[rev-vdW-DF2] solid In(tBu)3, crystalline molecular solid, P21/c symmetry, primitive-cell Z = 4 (remark: this method missed its lab check on differences between like compounds; this functional's sublimation energies depend on the pseudopotentials): ΔH_sub(298 K) = 90.2 kJ/mol
[r2SCAN-D4/SMD//B3LYP-D4] the aqueous cleavage of the Si-N bond of SiF3-N(SiH3)2 (a cluster model of silicon nitride) by acetic acid, 3 further explicit waters, etchant at 1 mol/L, associative path (remark: this method missed its lab check; no saddle was found, so a constrained structure stands in for it): Gibbs free energy of the first transition state (Si-O bond formation) relative to the separated reactants at 25 °C = 32.5 kJ/mol
[ωB97M-V/SMD//B3LYP-D4] aqueous Ga(OH)2(H2O)-OGa(OH)2(H2O) + HF + H3O⁺ reaction (Ga–O cleavage, Ga2O3 cluster model), pathway with the new ligand coordinating to the metal first, 3 additional explicit waters, preformed etchant complex at 1 mol/L (remark: this method missed its lab check; includes the metal's uptake of water; the metal may hold too few waters; forms with a further bridge, which can be much lower, were left out): Gibbs energy change ΔG for forming the prereaction complex from the separated reactants at 25 °C = -57.0 kJ/mol, Gibbs free energy of the first transition state (Ga-F bond formation) relative to the separated reactants at 25 °C = -39.6 kJ/mol, relative Gibbs energy of the post-reaction complex (25 °C, separated reactants as zero) = -71.3 kJ/mol
[r2SCAN meta-GGA] gallium zinc oxide (amorphous, 1 Ga per 2 Zn), Zn atom (bonded to 3 O; to 4 O without the defect; 2.40 Å from the defect) at an O vacancy with one H 3.8 Å away (charge -1; as H on metal; the missing O was bonded to 2 Ga and 1 Zn; the metals nearest to the vacant site are Zn at 1.7 Å, Ga at 1.8 Å, Zn at 2.1 Å, Zn at 2.4 Å and Zn at 2.8 Å) (remark: not checked against measurements; a learned potential made the glass; metals trap two of the electrons, and in HSE06 such forms are almost never as stable as charge +1; without the cell's charged background, about 0.2 eV higher per unit of positive charge; with the core hole its sign may differ): initial-state Zn 1s binding energy relative to the average for zinc in the defect-free film = 1.10 eV, Zn 1s binding energy shift without final-state effects, relative to the same atom in the absence of the defect = 0.41 eV
[HSE06 hybrid DFT] alpha-MoTe2, K interstitial, μ_i = μ_i(pure element) for every species (remark: a lower state may be missing; not checked against measurements): energy of defect formation with the Fermi level at the gap centre = 1.08 eV, most stable charge state with the Fermi level at midgap = 1 e, charge-state +1 formation energy (E_F at the VB maximum) = 0.48 eV, charge-state 0 formation energy (E_F at the VB maximum) = 1.55 eV
[PBE0-D3(BJ) on r2SCAN+rVV10 geometries] a-TiSi2O6, one CO molecule, at one cell's bottleneck, in a ring of 3 Ti, 4 Si and 7 O atoms, centred 2.13 Å from the nearest atom of the undisturbed glass, closest contact C to O 2.46 Å (remark: not checked against measurements; a learned potential made the glass): bottleneck energy of the easiest permeation path through the glass, relative to the permeant in vacuum = 1.12 eV
[TASK] carbon dangling bond (three silicon neighbors) with added fluorine near the interface between SiO2 and the (11-20) face of 4H-SiC, site 0.9 Å into 4H-SiC from slab interface 2 (remark: one site in one model; a lower structure may be missing; the passivant doesn't stay bonded at the defect; the defect moves or rebonds away from this site; its depth differs with its charge; the same calculation in HSE06 missed its lab check): E_t − E_v (0/-1), 4H-SiC = 0.86 eV
[LAK ΔSCF on r2SCAN geometries] gallium zinc oxide (amorphous, 2 Ga per 1 Zn), no defects, quench #8 (remark: such values missed their lab check; a learned potential made the glass): Δ(ΔBE) vs. crystalline β-Ga2O3 (mean O 1s BE minus mean Ga 2p BE) = -0.02 eV, change in mean BE(O 1s) − mean BE(Zn 2p) vs. crystalline ZnO = 0.02 eV
[rev-vdW-DF2] clean Mo(110) surface, band of the antisymmetric deformation of CH3 bonded to O (2 modes per cell) at the reacting site before the step OMe* + H* → MeOH (earlier: MeOH dissociates at a bond to H), cell area 1.1 nm² (remark: such values missed their lab check in r2SCAN+rVV10): mean harmonic wavenumber weighted by IR intensity = 1423 cm^-1
[r2SCAN+rVV10//rev-vdW-DF2] NH-covered Al/Cu-terminated θ-CuAl2(101) surface, surface cell area 1.41 nm² (remark: not checked against measurements; the surface itself rearranges): mean reaction energy per adsorbate for forming the adlayer from NH3(g) and H2(g), at 10.7 nm⁻² = -0.85 eV, mean reaction energy per adsorbate for forming the adlayer from NH3(g) and H2(g), at 12.8 nm⁻² = -0.83 eV
[r2SCAN+rVV10] Si2H6 adsorbed on Si0.5Ge0.5(100), with OH on each dimer's Si and H on its Ge, on alternate sides of the row, coverage 0.82 per nm², intact (remark: one random arrangement of the alloy; at best metastable, as a reacted form is lower in r2SCAN+rVV10): vacuum level shift upon adsorption = 0.15 eV
[G0W0@ωB97X-D3(BJ)//ωB97X-D3(BJ)] gaseous Ti(NEtMe), name: (ethylmethylamido)titanium (remark: not checked against measurements; a ground state's spin is unsure): binding energy of occupied level 13 counted down from the HOMO, degenerate levels counted once = 19.0 eV, binding energy of occupied level 14 counted down from the HOMO, degenerate levels counted once = 21.1 eV, binding energy of occupied level 15 counted down from the HOMO, degenerate levels counted once = 23.8 eV, binding energy of occupied level 16 counted down from the HOMO, degenerate levels counted once = 26.8 eV